Simulation summary

Crystal & Space group & Functional & Formation energy per atom [eV per atom] \\
\hline
Zr₄ZnC₃ & P6₃/mmc & DFT-r2SCAN & -0.82 \\